Simulation summary

compound, space group, system, functional, remark, result
trigonal TaWS2Se2, P3m1, "Sb_{Se} (site 1 of 4), 1-in-12 replacement", PBE+D3(BJ), "doubtful: the average over energy may be far from the value at the Fermi level itself, and can even change the other way", density of states within about 0.4 eV of the Fermi level 0.368 states/eV per atom
TaWMo, I4mm, "Nb substituting for W, 11.1% Nb", PBEsol, -, density of states within about 0.4 eV of the Fermi level 0.484 states/eV per atom
orthorhombic Sr3Ca5In2Bi2, Fmm2, -, PBE+SOC, -, density of states within about 0.4 eV of the Fermi level 0.622 states/eV per atom
lanthanum tritelluride (LaTe3), -, atomically thin sheet, PBEsol, -, density of states within about 0.4 eV of the Fermi level 0.723 states/eV per atom
NbSiC2, P63mc, "neutral Si vacancy, 32-atom cell", PBE, "doubtful: the average over energy may be far from the value at the Fermi level itself, and can even change the other way", density of states within about 0.4 eV of the Fermi level 0.387 states/eV per atom
cubic trimolybdenum heptaantimonide (Mo3Sb7), Im-3m, "Pb_{Sb} (7-fold site), 1-in-28 replacement", PBE, doubtful, density of states within about 0.4 eV of the Fermi level 0.753 states/eV per atom
tetragonal iron thioindate (FeIn2S4), I41/amd, "Cl_{S}, 1-in-16 replacement", PW91, -, density of states within about 0.4 eV of the Fermi level 0.401 states/eV per atom; spin polarisation near the Fermi level -96.08 %; net spin moment of the cell 15 μB; largest spin moment on one atom 3.086 μB
trigonal FeCo4Ni, P3m1, "Ga_{Co} (site 4 of 4), biaxial ε∥ = +1% on (0001), 25% Ga", PBE, -, density of states within about 0.4 eV of the Fermi level 0.982 states/eV per atom; spin polarisation near the Fermi level -33.48 %; net spin moment of the cell 7.072 μB; largest spin moment on one atom 2.325 μB
NbWV2O8, Cmm2, "neutral W-on-V antisite (site 1 of 2), 24-atom cell", PBE, -, density of states within about 0.4 eV of the Fermi level 0.387 states/eV per atom; spin polarisation near the Fermi level 8.59 %; net spin moment of the cell 4.09 μB; largest spin moment on one atom 1.543 μB
orthorhombic Hf2TiCN2, Imm2, "Ti_{Hf}[0] (site 2 of 2), supercell size: 30 atoms", r²SCAN, -, density of states within about 0.4 eV of the Fermi level 0.308 states/eV per atom
SnGe7, Pmm2, "neutral Sn vacancy, 32-atom cell", PBE, -, density of states within about 0.4 eV of the Fermi level 0.232 states/eV per atom
WPt6Al6, Cm, -, PBE, -, density of states within about 0.4 eV of the Fermi level 0.401 states/eV per atom